DFT results

- YSI (space group Pmmn), sheet, 2 layers: r²SCAN+D3(BJ) (remark: doubtful) m_e* 0.59 m_e
- LaNa2SbTe3S (space group Pm): r²SCAN+D3(BJ)-ATM m_e* 0.28 m_e
- Al4Ga6ScYN12 (space group C2): HLE17 m_e* 0.30 m_e
- BeSiSb2 (space group I-42d): PBEsol m_e* 0.29 m_e